Calculated properties

Rh<sub>4</sub>Ni<sub>5</sub>Fe (C2/m)
functional: r²SCAN
volume: 12.2 Å³/atom

Sc4PtCu2Ag (R-3m)
functional: r²SCAN
interband ε2 (0.5 eV): 103
interband ε2 (0.75 eV): 35
interband ε2 (1 eV): 17
interband ε2 (1.25 eV): 10
interband ε2 (1.5 eV): 8.7
interband ε2 (2 eV): 6.6

Ru(CO)<sub>3</sub>(BF<sub>4</sub>)<sub>2</sub>·3H<sub>2</sub>O (R-3)
functional: r²SCAN+rVV10 shifted to the HSE06 gap
refractive index at 589 nm (across c): 1.60
refractive index at 589 nm (along c): 1.58

Mo<sub>5</sub>Ta<sub>3</sub> (Immm)
functional: r²SCAN
interband ε2 (0.5 eV): 40
interband ε2 (0.75 eV): 45
interband ε2 (1 eV): 38
interband ε2 (1.25 eV): 34
interband ε2 (1.5 eV): 33
interband ε2 (2 eV): 25

AlAuCu (C2/m)
functional: r²SCAN
permittivity at 633 nm (ε1): -15
permittivity at 633 nm (ε2): 12

rubidium phosphinate (Pnma)
functional: r²SCAN + spin-orbit coupling
valence spin splitting: 0.00 meV
valence spin splitting coefficient α: 0.00 eV Å
conduction spin splitting: 0.00 meV
conduction spin splitting coefficient α: 0.00 eV Å

FrPbAs (R3m)
functional: r²SCAN shifted to the HSE06 gap + spin-orbit coupling
refractive index at long wavelengths: 3.53
electronic permittivity: 12.5
refractive index at 589 nm: 3.62
birefringence at long wavelengths: 0.517
birefringence at 589 nm: 0.598
onset of direct absorption at 1 per μm: 0.52 eV

VMnRbI<sub>6</sub> (C2)
functional: r²SCAN+U+rVV10
Curie Weiss temperature: 16 K

Ti2V2Ga (C2/m)
functional: r²SCAN
resistivity times mean free path along worst axis: 29.1 ×10⁻¹⁶ Ω m²

Pa<sub>2</sub>O<sub>4</sub>Te (R-3m)
functional: r²SCAN
electrons per atom (filled shells, Te 5s): 1.7
band centre from the valence band top (filled shells, Te 5s): -11.17 eV
electrons per atom (filled shells, Te 5p): 4.2
band centre from the valence band top (filled shells, Te 5p): -2.41 eV

Ga<sub>3</sub>Cu<sub>12</sub>Ge (P4/mmm)
functional: r²SCAN
interband ε2 (0.5 eV): 52
interband ε2 (0.75 eV): 35
interband ε2 (1 eV): 15
interband ε2 (1.25 eV): 12
interband ε2 (1.5 eV): 11
interband ε2 (2 eV): 10

PtNaRbF<sub>6</sub> (P312)
functional: r²SCAN + spin-orbit coupling
valence split off energy: 0.69 eV
valence spin splitting: 10 meV
conduction spin splitting: 26 meV

Pd<sub>6</sub>Sr<sub>2</sub>Ge<sub>3</sub> (P-62m)
functional: r²SCAN
interband ε2 (0.5 eV): 69
interband ε2 (0.75 eV): 48
interband ε2 (1 eV): 27
interband ε2 (1.25 eV): 18
interband ε2 (1.5 eV): 16
interband ε2 (2 eV): 17

SbTeSe<sub>3</sub> (P2<sub>1</sub>/m)
functional: r²SCAN+rVV10
permittivity at 633 nm (ε1): 17
permittivity at 633 nm (ε2): 7.4

ZnSO4·H2O (C2/c)
functional: r²SCAN
elastic constant (C46): 4.2 GPa

Cu<sub>2</sub>RhMn (P4/mmm)
functional: r²SCAN
interband ε2 (3 eV): 16
interband ε2 (5 eV): 6.6